Cu16Be3Al2 (Fm-3m) by DFT (r2SCAN) => E_form -0.1 eV per atom
PdGeSb2S6 (C2/m) by r2SCAN+rVV10 => E_form -0.3 eV per atom
orthorhombic Cu2NbO3 (Pca21) by DFT (r2SCAN) => E_form -1.8 eV per atom
BaY2WTe6 (Pm) by DFT (r2SCAN) => E_form -1.3 eV per atom